DFT results

compound & space group & case & method & remark & result \\
\hline
Ba$_{4}$Si$_{2}$Te$_{5}$Se$_{3}$ & P1 & - & r2SCAN and r2SCAN+rVV10 & - & frequency of the highest polar LO mode 416 cm⁻¹ \\
Cu$_{3}$NbSe$_{2}$S$_{2}$ & Cmm2 & at 600 kelvin & r2SCAN & - & 50% thermal conductivity accumulation frequency 41 cm⁻¹; 90% thermal conductivity accumulation frequency 65 cm⁻¹ \\
Co$_{2}$MnS$_{4}$ & Fd$\bar{3}$m & - & r2SCAN and HSE06 & - & frequency of the highest polar LO mode 382 cm⁻¹ \\
LiCaCoF$_{6}$ & C2/c & - & r2SCAN+U & has imaginary modes; without LO-TO splitting & highest Γ-point phonon frequency 595 cm⁻¹ \\
MoSi2-type Ti$_{2}$Zn & - & - & r2SCAN & - & temperature coefficient of resistivity at 300 K 0.37 % per K; specific electrical resistance at 77 K 6.5 micro-ohm cm; ρ$_{wire}$ (8 nm, 300 K, best of three axes) 53 micro-ohm cm; current-weighted electron mean free path at 300 K 2.7 nm; Drude relaxation time at 300 K 7.1 fs; electronic contribution to the thermal conductivity at 300 K (Wiedemann–Franz law) 16 W m⁻¹ K⁻¹ \\
ordered Ga$_{0.5}$Al$_{0.5}$Sb & R3m & at 600 kelvin & r2SCAN+rVV10 & - & 50% thermal conductivity accumulation frequency 38 cm⁻¹; 90% thermal conductivity accumulation frequency 85 cm⁻¹ \\
MgMn$_{2}$F$_{6}$ & R$\bar{3}$ & - & r2SCAN+U & without LO-TO splitting & highest Γ-point phonon frequency 516 cm⁻¹ \\
K$_{2}$CuTaSe$_{4}$ & Fddd & - & r2SCAN+rVV10 and r2SCAN & - & effective longitudinal optical phonon frequency 17 meV \\